DFT results

| formula | symmetry | functional | calculated band gap [eV] |
|---|---|---|---|
| NaInW2O8 | P2/c | HSE06 | 4.83 |